α-cristobalite SiO2(101) with 4.9 single silanols per nm², band of the torsion of OH bonded to Si (mixed with the bend of OH bonded to Hf and Zr; one mode per cell) at the reacting site after the step Zr-O-H* + HfCl4 → Zr-O-HfCl3* + HCl (earlier: ZrCl4 binds at O-H and loses Cl as HCl, then H2O replaces the grafted group's Cl with OH, releasing HCl (three times)), 1.6 nm² cell / r2SCAN+rVV10 (remark: not checked against measurements; the product may have lower forms; less sure, as it couples to atoms that were held) / infrared intensity (per cell, field normal to the surface): 2.3 km/mol